We ran vdW-DF2 on the (110) surface of NiCo2Rb2S4 in Fmmm (9.8 Å thick film) and found that its magnetic moment is 0.3 μB/atom.
When CrTl2NaCl6 in P-3m1 is calculated with GGA-PBEsol, the magnetic moment is 0.3 μB/atom.
We ran rVV10 on a nanosheet of NiMn2O8 in P-3 (N = 3 layers) and found that its magnetic moment is 0.2 μB/atom.
We ran SCAN+rVV10 on CrIr3 in P63/mmc and found that its magnetic moment is 0.2 μB/atom.